| compound | symmetry | system | theory | remark | result |
|---|---|---|---|---|---|
| elementary step Mo(OH)Cl4* → MoOCl4* + H* on Si-terminated MoSi2(10-11) (hexagonal phase) | - | - | optB88-vdW//rev-vdW-DF2 | this method puts whole depositions too far uphill; the surface itself rearranges | reaction energy at infinite separation of the adsorbed species -0.48 eV |
| a-GaZnO (Ga:Zn = 1:2) | - | Zn atom (bonded to 4 O; 2.94 Å from the defect) at an O vacancy holding one H (charge -1; as H on metal; the missing O was bonded to 1 Ga and 3 Zn; nearest metals Zn at 1.5 Å, Zn at 1.6 Å, Zn at 1.8 Å, Zn at 2.0 Å and Zn at 3.3 Å) | DFT-r2SCAN | such values missed their lab check; a learned potential made the glass; metals trap two of the electrons, and in HSE06 such forms are almost never as stable as charge +1 | ⁶⁷Zn quadrupole coupling constant (C_Q) 26.8 MHz; quadrupolar asymmetry 0.47 |
| interstitial H near the interface of amorphous SiO2 on amorphous InGaZnO4 (model 2) | - | depth of 2.0 Å in amorphous SiO2 from interface 2, 1 O neighbor(s) in charge state +1, 1 Ga and 1 In neighbor(s) in charge state -1 | TASK | one site in one model; shallow levels aren't counted | lowest-formation-energy charge state across the whole amorphous InGaZnO4 band gap 1 e |
| rutile (titanium(IV) oxide) | - | Ti-site Ge | DD-RSH-CAM | - | dNN(Ge–O) at q = +2 1.79 Å; Ge off-site displacement, q = +2 0.29 Å; dNN(Ge–O) at q = +1 1.83 Å; Ge off-site displacement, q = +1 0.12 Å; dNN(Ge–O) at q = 0 1.89 Å; Ge off-site displacement, q = 0 0.00 Å |
| wurtzite GaN with Sc on 12.5% of the cation sites | - | stress-free, one quasi-random Ga42Sc6N48 cell | DFT (LDA) | - | unit-cell dimension a 3.193 Å; c-axis length 5.156 Å |
| WF3/W(110) adsorption system | - | - | detailed balance with unit sticking on RPBE//rev-vdW-DF2 | the same calculation in rev-vdW-DF2 missed its lab check on binding energies | desorption rate constant at 200 °C, log10(k/s⁻¹) -25.9; desorption rate constant at 300 °C, log10(k/s⁻¹) -18.2; desorption rate constant at 400 °C, log10(k/s⁻¹) -12.9 |
| In(acac)3 adsorbed on hydroxylated wurtzite ZnO(0001), with 5.6 bridging OH per nm² | - | coverage 0.69 × 10¹⁴ cm⁻², molecular state | rev-vdW-DF2//r2SCAN+rVV10 | not checked against measurements; partly dissociated, with a bond stretched by over 18%; the slab has an unscreened polarization field; a bond of the surface opens | adsorbate binding energy Eb (more negative = stronger binding) -1.77 eV |
| monoclinic InGaZnO4 (indium gallium zinc oxide) | P2/m | antisite Zn on the In sublattice, ordered cation arrangement, most stable geometry at each charge q | HSEsol | not checked against measurements | defect relaxation volume for q = 0 -5.0 Å3 |
| dissociation of Co(CH3CH(CH3)NCHCNCH(CH3)CH3)* into Co* and CH3CH(CH3)NCHCNCH(CH3)CH3* on Si-terminated CoSi2(111) | - | - | r2SCAN+rVV10//rev-vdW-DF2 | this method puts whole depositions too far uphill | reaction energy at infinite separation of the adsorbed species 0.03 eV |
| gas-phase reaction SiI3N(C(CH3)(NCH(CH3)2))(CH(CH3)2) → SiI3N(C(CH3)(NCH(CH3)2))(CHCH3) + CH3 | - | - | rev-vdW-DF2//PBE0-D3(BJ) | not checked against measurements | enthalpy of reaction at 298 K 301.8 kJ mol⁻¹ |
| monolayer MoS2 with 8.6 H per nm² adsorbed | - | cell area 1.40 nm² | r2SCAN+rVV10 | a rebuilt layer, which a real surface needn't reach; from a provisional projection | mean ICOHP per H–S bond, added H with 1 S neighbours -6.50 eV; mean H-S bond order (ICOBI) for added H bonded to 1 S 0.81 |
| threefold-coordinated Ga with a dangling bond, bonded to two As and one O, near the interface of Al2O3 on the Ga-terminated GaAs(001) surface | - | 0.8 Å into the GaAs from interface 1, the upper cation-terminated (001) face of GaAs against Al2O3, total charge 0, reaction: Ga• + H2O → Ga-OH + H | LC-ωPBE | one path at one site in one model; the released atom ends up bonded, not free; an end point may not be fully relaxed; more than one step, with one saddle converged; the products have a lower arrangement; not checked against measurements | activation energy for the reverse reaction, Ea,r 0.37 eV |
| amorphous AlF3 | - | ligand transfer F* + SiCl4 → Cl* + SiFCl3, which hands Cl to a top Al atom (originally bonded to 5 F), 1.39 nm² cell | HSE06-D3(BJ)//r2SCAN+rVV10 | not checked against measurements; one site of one small amorphous model | ΔE_ads before reaction (negative if bound) -0.74 eV; reaction energy ΔE = E(separated products) − E(separated reactants) -0.20 eV; E(adsorbed products) − E(separated reactants) -0.71 eV; desorption energy of the volatile product 0.51 eV |
| additional gallium atom in the amorphous Ti37Al27C36 matrix | - | seeded in the largest open-volume sites and relaxed, site-averaged | PBEsol on r2SCAN geometries | the same calculation in r2SCAN missed its lab check; a learned potential made the glass; some hops don't start from their lowest state; single hops understate the barrier to diffusion | minimum single-hop barrier 1.05 eV; solution energy at the saddle point of the lowest-barrier hop, relative to bulk Ga 1.22 eV |
| amorphous Si3N4 with NH2 and NH (rearranged, 5.2 HCl adsorbed per nm²) | - | cell area 1.16 nm² | HSE06//r2SCAN+rVV10 | a rebuilt layer, which a real surface needn't reach; one patch of a glass that a learned potential made | HOMO level of the slab's upper half relative to vacuum -6.32 eV; lowest unoccupied state in the upper half of the slab, referenced to the vacuum level -1.15 eV |
| zinc-blende GeSi | - | interstitial H atom, ordered host, 1×10²⁰ defects per cm³ in charge state -1, excluding free-carrier scattering | HSE06 (partly with r2SCAN force constants) + T-matrix and Boltzmann transport | the same calculation in r2SCAN missed its lab check on dopants that give free carriers; from a small supercell, whose images affect the defect strongly; the real, disordered material conducts heat much less well | relative lowering of the 300 K lattice thermal conductivity 36 %; 300 K thermal resistivity rise due to defects 4.3 m K/kW |
| D022 Al3Ti(112) with 16.4 O atoms per nm², deposited at random and annealed | - | mean value from 2 model surfaces, 110 Å² per periodic surface cell | PBEsol + Boltzmann transport | the same calculation in r2SCAN missed its lab check on pure metals | degree of diffuse electron scattering, 1 - p (0 when purely specular) 0.846; Δρ·d per surface, thick-film limit, averaged over current directions 21.34 μΩ cm nm; Δρ·d per surface, thick-film limit, I ∥ [11-1] 24.79 μΩ cm nm; Δρ·d per surface, thick-film limit, I ∥ [1-10] 17.89 μΩ cm nm |
| near-interface O vacancy in Si4O5N2/Si(001) | - | a-Si4O5N2 side, 1.3 Å from interface 2, site with 2 Si nearest neighbors | DFT-HSE06 | one site in one model | total spin moment in charge state +2 0.00 Bohr magnetons; minimum silicon–silicon separation across the vacancy in the +2 charge state 4.11 Å |
| wurtzite GaN with Zn on 25% of the cation sites and Si on 25% of the cation sites | - | stress-free, one quasi-random Ga24Zn12Si12N48 cell | r2SCAN+rVV10 | not checked against measurements | ε⊥(0) relative to c at fixed strain 10.05; static dielectric constant parallel to c at constant strain, ε∥^S 10.76 |
| silicon-doped wurtzite AlN (6.25% of the cation sites) with 2.08% compensating cation vacancies | - | film orientation (0001), 0% biaxial strain, Al44Si3N48 simulation cell, one quasi-random structure | DFT (LDA) | the same calculation in r2SCAN+rVV10 missed its lab check | ε∞,⊥ 4.47; ε∞,∥ 4.68 |
| amorphous phase of In-Ga-Zn-O with 5:1:6 cation stoichiometry | - | In atom (bonded to 6 O; to 5 O without the defect; 3.96 Å from the defect) at an O vacancy holding one H (charge +1; as H on metal; the missing O was bonded to 1 In and 3 Zn; nearest metals Zn at 1.8 Å, In at 2.1 Å, Zn at 2.4 Å, Zn at 2.4 Å and In at 3.6 Å) | LAK on r2SCAN geometries | such values missed their lab check, which had only other elements; a learned potential made the glass | ¹¹⁵In nuclear quadrupole coupling constant (C_Q) -182 MHz |
| SiO2-covered Si(001) (model #2) | - | O atom (bonded to 2 Si at 1.61 to 1.65 Å with an angle of 137°; 2.3 Å from the defect's centre; 0.3 Å into the amorphous SiO2 from the interface) at an O vacancy with added H (charge -1; 1.1 Å into the Si from the interface) in a stack | PBEsol ΔSCF on HSE06 geometries | atoms' shifts narrowly missed their lab check; one small model of the interface; the passivant doesn't stay bonded at the defect | defect-induced shift in the O 1s binding energy of the same atom -0.36 eV; initial-state term of ΔEB(O 1s) relative to the same atom in the defect-free model -0.18 eV; ΔEB^final(O 1s), screening term only, vs. the same atom without the defect -0.18 eV |
| Ge dangling bond back-bonded to three Si atoms near the SiO2/relaxed Si0.75Ge0.25(001) interface | - | 0.5 Å into the Si0.75Ge0.25 from interface 2, total charge +1, reaction: Ge-H + H in a bond of the channel → bare Ge + H2 | DFT-r2SCAN | one path at one site in one model; the same calculation in HSE06 missed its lab check | activated-complex energy relative to an isolated uncharged dangling bond, H2 in vacuum and a hole at the Si0.75Ge0.25 valence-band top 1.22 eV; product-state energy referenced to the neutral dangling bond alone, gaseous H2 and a hole at the valence band edge of Si0.75Ge0.25 0.38 eV |
| Pca2_1 HfO2 (111) slab in vacuum (5 cation layers) | - | biaxially strained by -3%, bare surfaces, polar axis [001], surface polarity assigned as cut | one-shot HSE06 on r2SCAN+rVV10 orbitals and geometries | not checked against measurements; the film left that phase as it relaxed, and what it became depends on the search; the k-mesh can miss a band edge | IP of the P+ surface 8.22 eV; ionization energy of the negative polar surface 8.23 eV; Eea (positively polarised face) 2.17 eV; E_vac − E_CBM at the negative polar face 2.18 eV; calculated bandgap energy (counting any surface states) 6.05 eV |
| gas-phase negative ion formation via e⁻ + AuCl(PH3) → Au(PH3) + Cl⁻ | - | - | PBE0-D3(BJ)//ωB97X-D3(BJ) | not checked against measurements | thermochemical threshold Eth(0 K) 0.91 eV |
| bare Mo(110) slab | - | reaction MoCl5 → MoCl5* (between the inhibitors) at a full inhibitor layer of butanethiol (bound by BuSH → C4H9S* + ½ H2; 5.9 per nm²), 1.54 nm² supercell, gas pressure 10 Pa | transition-state theory on rev-vdW-DF2//r2SCAN+rVV10 | not checked against measurements; each molecule is taken to wait as the bound ion; from a constrained structure, not a true saddle; the adsorbed precursor is ionized, so this holds only at about one per cell; the inhibitors move aside, over an unknown barrier; the top may be a constrained point on the way into the layer; with estimated vibrations | log10 of the first-order rate constant for reaction of the adsorbed species, in s⁻¹, at 400 °C -10.5 |
| diamond cubic Si | Fd-3m | B on Si's site next to S on Si's site, charge 0, spin 1/2, about C3v symmetry, nucleus: Si with 1 B at 2.02 Å and 3 Si at 2.36 to 2.38 Å, 2.02 Å from the atom with the most spin, mean of 3 alike | r2SCAN on HSE06 geometries | probably depends on the cell's size; the isotropic part lacks core polarization | isotropic HFCC of ²⁹Si 17.0 MHz; ²⁹Si anisotropic HFCC A_aniso (A∥ = A_iso + 2A_aniso) 0.37 MHz |
| amorphous hydrogenated carbon (a-C:H) containing 36 at.% hydrogen (C96H54 model) | - | one HF molecule, site: one cell's bottleneck, ring: 21 C, center to nearest atom of undisturbed glass: 1.37 Å, shortest contact: H–H 1.56 Å | PBE0-D3(BJ) on r2SCAN+rVV10 geometries | not checked against measurements; the glass is a bond-switching model | ETS − E_gas for permeation (TS: highest point of the easiest path through the glass, gas: free-gas reference state) 0.59 eV; migration barrier from the lowest-energy site to the highest saddle point on the most favorable path through the glass 1.12 eV |
| the gas-phase abstraction IrH(CO)4 + CH3 → Ir(CO)4 + CH4 | - | - | ωB97X-D3(BJ) | - | Hirshfeld charge of Ir in the first product -0.04 e; distance between the newly bonded C and H atoms in the second product 1.10 Å; C–H Mayer bond order in the second product (new bond) 1.00; q_Hirshfeld(C) in product 2 -0.17 e |
| the aqueous equilibrium [SnF(H2O)3]⁺ + F⁻ ⇌ [SnF2(H2O)] + 2 H2O | - | - | PBE0-D3(BJ)/SMD//B3LYP-D4 with 12 explicit outer waters | the same calculation in ωB97M-V/SMD missed its lab check; the method's mean absolute error on like measurements is 2.2 log units | base-10 logarithm of the binding constant K at 25 °C 3.4 |
| electron-induced dipolar dissociation of gaseous HfF4(AsH3) into F⁻ and HfF3(AsH3)⁺ | - | - | r2SCAN-D4//ωB97X-D3(BJ) | not checked against measurements | thermochemical threshold Eth(0 K) 9.81 eV |
| wurtzite GaN with B on 20.8% of the cation sites | - | stress-free, one quasi-random Ga38B10N48 cell, single domain | DFT (LDA) | not checked against measurements | stiffness coefficient C11 425 GPa; stiffness coefficient C12 149 GPa; stiffness coefficient C13 107 GPa; stiffness coefficient C33 376 GPa; stiffness coefficient C44 113 GPa |